First-principles data

non-crystalline Al2O3 with 7.2 surface OH groups per square nanometer, reaction O-H* + MoCl5 → O-MoCl4* + HCl at a full inhibitor layer of 1,3-diisopropylimidazol-2-ylidene (bound by IiPr → IiPr*; 0.9 per nm²), surface cell area 1.11 nm² by r2SCAN+rVV10 (remark: one patch of a glass that a learned potential made; the slab has a lower form) => partial charge of the reacting O atom at the transition state from Bader analysis -0.97 e, partial charge of the reacting H atom at the transition state from Bader analysis 0.52 e, partial charge of the reacting Mo atom at the transition state from Bader analysis 2.21 e, partial charge of the reacting Cl atom at the transition state from Bader analysis -0.56 e
non-crystalline Ta2O5 with 4.7 surface OH groups per square nanometer, reaction O-H* + MoO2Cl2 → O-MoO2Cl* + HCl at a full inhibitor layer of butanethiol (bound by BuSH + OH* → C4H9S* + H2O; 3.1 per nm²), less one molecule per cell,, surface cell area 1.27 nm² by r2SCAN+rVV10 (remark: an unconfirmed saddle; one patch of a glass that a learned potential made; the slab has a lower form) => reacting H···Cl separation at the transition state 1.51 Å, reacting Mo···O separation at the transition state 2.01 Å, reacting O···H separation at the transition state 1.26 Å, reacting Mo···Cl separation at the transition state 2.96 Å
gas-phase reaction IrCp(CO)2 → Ir(CO)2 + Cp by a collision-limit estimate on CCSD(T)//PBE0-D3(BJ) (remark: not checked against measurements; spin-orbit coupling is treated only roughly) => common logarithm of an upper bound on the high-pressure-limit rate constant in s⁻¹ at 200 °C -24.8, common logarithm of an upper bound on the high-pressure-limit rate constant in s⁻¹ at 300 °C -17.1, common logarithm of an upper bound on the high-pressure-limit rate constant in s⁻¹ at 400 °C -11.8
complexation of aqueous [Zr(OH)4(H2O)2] by C6H8O7 to form [Zr(C6H5O7)(OH)(H2O)4] with loss of H2O, ligand, in any protonation state: citrate by PBE0-D3(BJ)/SMD//B3LYP-D4 with no outer waters (remark: not checked against measurements, and ωB97M-V/SMD's mean absolute error on binding constants is 8.1 log units) => common logarithm of the reaction equilibrium constant at 25 °C 10.6
BN(C(CH3)(NCH3))(CH3)* → Me-amd* + B* on Ru(10-11), Me-amd: N,N'-dimethylacetamidinate by rev-vdW-DF2 (remark: not checked against measurements) => reaction energy with each species adsorbed separately -0.06 eV
clean Si(001)-2×1, band of the Si-H stretch of SiH bonded to three Si (one mode per cell) at the reacting site after the step NH3(g) → NH2* + H* (at the two atoms of one dimer (bare Si and bare Si)), 2.4 nm² cell by r2SCAN+rVV10 (remark: the product may have lower forms) => mean bond distance of the stretching bonds 1.493 Å, Cartesian IFC between the bonded atoms in the bond direction 16.1 eV/Å²
Pd–Sn pair (neutral atoms, isolated), lowest-energy state found, zero impact parameter, as a function of c.m. collision energy by scalar-relativistic MP2 (remark: not checked against measurements) => minimum approach distance at an energy of 1000 eV 0.712 Å
a-In–Ga–Zn–O with cation ratio In:Ga:Zn = 5:1:6, O atom (bonded to 1 In and 3 Zn; 3.47 Å from the defect) at interstitial H (charge -1; as H on metal; nearest metals Zn at 1.7 Å, Zn at 1.8 Å, Zn at 2.7 Å, Zn at 3.1 Å and Zn at 3.2 Å) by HSE06 on r2SCAN geometries (remark: such values missed their lab check; a learned potential made the glass; usually not the lowest form at this charge) => electric quadrupole coupling constant C_Q of the O-17 nucleus -3.00 MHz